Calculated properties

We ran rev-vdW-DF2 on the bond scission of adsorbed SiH₂OH that gives SiH₂* and OH* on Si-terminated MoSi₂(112) with the tetragonal crystal structure (remark: this method missed its lab check) and found that its activation energy from the adsorbed reactant is 0.10 eV.